Formula & Space group & Theory & net magnetization [μB per atom] \\
\hline
ZnCr2(PO4)2 & C2/c & r2SCAN+U & 0.00 \\
GeTaSe4 & Pnnm & r2SCAN+rVV10 & 0.00 \\